First-principles data

[r²SCAN-L] Cr2ZrTiN4 in C2/m, monoclinic, ferromagnetic alignment: N(E) within ~0.4 eV of E_F = 0.247 states/eV per atom, spin polarisation in the vicinity of the Fermi level = -73.07 %, maximum local spin moment = 2.327 μB
[DFT-LDA] Ba3CaRu2S9 in P-3m1, trigonal: N(E) within ~0.4 eV of E_F = 0.751 states/eV per atom
[r²SCAN] YPdAu4 in Cmcm: N(E) within ~0.4 eV of E_F = 0.319 states/eV per atom, total-energy difference E − E_R3m = 11.65 meV per atom
[vdW-DF2] Mg3InHf4Co6 in Pm, monoclinic (remark: doubtful: the average over energy may be far from the value at the Fermi level itself, and can even change the other way): N(E) within ~0.4 eV of E_F = 0.863 states/eV per atom